Calculated properties

tetragonal BiZnO₂Cl (P4mm) by HSE06 hybrid DFT -> calculated electronic band gap 3.28 eV
MnCrS2 (P-4m2) by r2SCAN meta-GGA -> magnetic moment 0.25 Bohr magnetons per atom
orthorhombic Ti₃O₂F₅ (Immm), double counting: following, kelvin: 600 by PBEsol+DMFT at 600 K, paramagnetic -> DMFT gap in the paramagnetic phase 0.0 eV, DMFT mass enhancement 1/Z 2.3, DMFT electronic specific heat coefficient per formula unit 44.1 mJ/(mol K²), largest long-time local moment (z component, paramagnetic DMFT) 0.6 μ_B, largest single-axis instantaneous local moment from dynamical mean-field theory 1.33 μ_B
rhombohedral NaAsF₆ by HSE06 hybrid DFT -> calculated electronic band gap 8.29 eV
Tl2CdF4 (C2/m) by r2SCAN meta-GGA -> formation enthalpy -2.11 eV atom⁻¹
orthorhombic La₃CoO₆ (Cmc2₁) by r2SCAN+U -> atomic volume 15.8 Å3/atom
monoclinic NiFeO(AsO₄) (C2/c) by HSE06 hybrid DFT -> formation enthalpy -1.49 eV atom⁻¹
orthorhombic PO₂ (Pmn2₁) by r2SCAN+rVV10 -> formation enthalpy -1.92 eV atom⁻¹